Calculated properties

Crystal, Space group, System, Method, Remark, Result
Al, Fm3̄m, "F bound to a monovacancy, fluorine uptake from gaseous F₂ at a site bordered by 3 Al, counting the cost of creating the vacancy", r2SCAN+rVV10 on rescaled r2SCAN geometries, not checked against measurements, energy of solution ΔE_sol (ZPE not included) -2.48 eV; solution energy including r2SCAN zero-point energy -2.47 eV
"amorphous Si₄₆N₃₂C₂₆H₂₈ (SiCN:H, [H] = 21 at.%)", -, "one H2O molecule, lowest-energy solute site in one amorphous cell, centred 2.05 Å from the nearest atom of the solute-free host, minimum solute–host separation r(H–H) = 2.00 Å", rev-vdW-DF2 on r2SCAN+rVV10 geometries, "not checked against measurements; the glass is a bond-switching model; for the intact gas, which may also react with the glass", E(host + dissolved gas) − E(host) − E(free gas) -0.61 eV
Nb, Im-3m, "O trapped at a vacancy, O next to 5 Nb, including the vacancy's formation, O taken from O2 gas", PBEsol on rescaled r2SCAN geometries, not checked against measurements, energy of solution ΔE_sol (ZPE not included) -1.96 eV; solution energy including r2SCAN zero-point energy -1.93 eV
hydrogenated amorphous silicon nitride (SiN:H) with 20% H (modelled as Si44N62H26), -, "one Xe atom, at one cell's lowest site, centred 3.12 Å from the nearest atom of the undisturbed glass, closest contact Xe to H 3.12 Å", PBE0-D3(BJ) on r2SCAN+rVV10 geometries, not checked against measurements; the glass is a bond-switching model, E(host + dissolved gas) − E(host) − E(free gas) -0.58 eV
MoN, Pnma, point defect Ni_Mo, r²SCAN, "not checked against measurements; the perfect host can distort, which makes this less sure", solution energy of Ni relative to bulk Ni and bulk Mo 1.71 eV
Ti₅Si₃, P6₃/mcm, point defect Snᵢ, PBEsol on r2SCAN geometries, not checked against measurements; it pushes an atom of Si off its site, E_sol(Sn) vs. bulk Sn 0.85 eV
TiC, Fm3̄m, "point defect W_Ti, element-rich limits at μ_i = μ_i(pure element) or where a vacancy formation energy reaches zero, other compounds neglected", RPBE on r2SCAN geometries, not checked against measurements, heat of solution of bulk tungsten at the Ti-rich limit -0.47 eV; heat of solution of bulk tungsten at the C-rich limit -0.97 eV
Ta2C, P-3m1, Si on Ta's site, optB86b-vdW on r2SCAN geometries, not checked against measurements, solution energy of Si relative to bulk Si and bulk Ta 2.90 eV
an extra Ru atom in amorphous sp²-bonded BN, -, "charge -1, Fermi level at mid-gap, mean over cells' lowest sites", r2SCAN+rVV10 on r2SCAN geometries, not checked against measurements; the glass is a bond-switching model; the glass settled further in some cells, insertion energy relative to bulk Ru 2.75 eV; solution energy relative to a free Ru atom -3.92 eV
low-k organosilicate glass (SiCOH) with a 2:3 CH3:Si ratio (Si₂₇C₁₈O₄₅H₅₄ supercell), -, "one HCl molecule, most stable site in a single supercell, center 2.92 Å from the nearest unperturbed host atom, shortest guest–host distance d(H–O) = 1.91 Å", r2SCAN on r2SCAN+rVV10 geometries, not checked against measurements; the glass is a bond-switching model, E(host + dissolved gas) − E(host) − E(free gas) -0.24 eV
NiAl, Pm3̄m, "one S atom captured by the Al monovacancy, S coordination: 8 Ni + 6 Al, incl. E_f of the Al vacancy, μ_S from S₂(g), μ_Al from elemental Al", PBEsol on rescaled r2SCAN geometries, not checked against measurements, energy of solution ΔE_sol (ZPE not included) 1.41 eV; solution energy including r2SCAN zero-point energy 1.40 eV
TiSi2, Fddd, "F trapped at a vacancy of Si, F next to 2 Ti and 1 Si, including the vacancy's formation, F taken from HF with release of H2, removed Si referred to the pure element", PBEsol on rescaled r2SCAN geometries, not checked against measurements, energy of solution ΔE_sol (ZPE not included) 2.70 eV; solution energy including r2SCAN zero-point energy 2.63 eV
interstitial Cu in amorphous HfSiO₄, -, "in charge state +1, E_F = (E_VBM + E_CBM)/2, averaged over the most favourable site per cell", HSE06 on r2SCAN geometries, not checked against measurements; a learned potential made the glass, solution energy relative to a free Cu atom -2.89 eV
Re, P6₃/mmc, point defect Si_Re, RPBE on r2SCAN geometries, not checked against measurements, E_sol(Si) vs. bulk Si 0.02 eV
an extra Ga atom in hydrogenated amorphous silicon nitride (SiN:H) with 20% H, -, "charge +3, Fermi level at mid-gap, mean over cells' lowest sites", HSE06 on r2SCAN geometries, not checked against measurements; the glass is a bond-switching model; the glass settled further in some cells; the guest binds to a flaw of the glass in some cells, solution energy relative to a free Ga atom 1.70 eV
an extra Sb atom in organosilicate glass (SiCOH) with one methyl group to each Si, -, "charge +2, Fermi level at mid-gap, mean over cells' lowest sites", DD-PBE0 on r2SCAN geometries, not checked against measurements; the glass is a bond-switching model, solution energy relative to a free Sb atom 2.84 eV
MoSi₂, I4/mmm, point defect Ptᵢ, r²SCAN, not checked against measurements; may not be converged with the cell's size, E_sol(Pt) vs. bulk Pt 3.87 eV
OSG network (SiCOH) of composition Si₃₂C₁₆O₄₈H₃₂ whose bridging units are 25% CH₂, -, "one CH4 molecule, lowest-energy solute site in one amorphous cell, centred 2.69 Å from the nearest atom of the solute-free host, minimum solute–host separation r(H–H) = 2.36 Å", rev-vdW-DF2 on r2SCAN+rVV10 geometries, not checked against measurements; the glass is a bond-switching model, E(host + dissolved gas) − E(host) − E(free gas) -0.33 eV
TaSi₂, P6₂22, "point defect Mo_Ta, element-rich limits at μ_i = μ_i(pure element) or where a vacancy formation energy reaches zero, other compounds neglected", RPBE on r2SCAN geometries, not checked against measurements, heat of solution of bulk molybdenum at the Ta-rich limit 0.17 eV; heat of solution of bulk molybdenum at the Si-rich limit -1.16 eV
Nb₂N, P3̄1m, point defect Si_Nb, RPBE on r2SCAN geometries, not checked against measurements, solution energy of Si relative to bulk Si and bulk Nb 2.53 eV
WSi2, I4/mmm, interstitial Mg, RPBE on r2SCAN geometries, not checked against measurements; may not be converged with the cell's size; it pushes an atom of Si off its site, E_sol(Mg) vs. bulk Mg 6.53 eV
CuAl₂, I4/mcm, "one F atom captured by the Cu monovacancy, fluorine absorbed from gaseous F₂ at a site bordered by 2 Al, counting the cost of creating the vacancy by moving one Cu to its elemental phase", r2SCAN+rVV10 on rescaled r2SCAN geometries, not checked against measurements; a site further from the vacancy may bind it more, energy of solution ΔE_sol (ZPE not included) -1.98 eV; solution energy including r2SCAN zero-point energy -1.95 eV
fluorosilicate glass (SiOF) with 7% F (modelled as Si36F8O68), -, "one triplet O2 molecule, at one cell's lowest site, centred 3 Å from the nearest atom of the undisturbed glass, closest contact O to O 3.08 Å", r2SCAN+rVV10, not checked against measurements; the glass is a bond-switching model; the search can miss sites where the gas takes an electron or reacts, E(host + dissolved gas) − E(host) − E(free gas) -0.29 eV; ZPE term in the dissolution energy 0.02 eV
interstitial Ru atom in organosilicate glass (SiCOH) with CH3:Si = 1:1, -, "in charge state +1, E_F = (E_VBM + E_CBM)/2, averaged over the most favourable site per cell", DD-PBE0 on r2SCAN geometries, not checked against measurements; the glass is a bond-switching model; this method may prefer other sites, solution energy relative to a free Ru atom -0.73 eV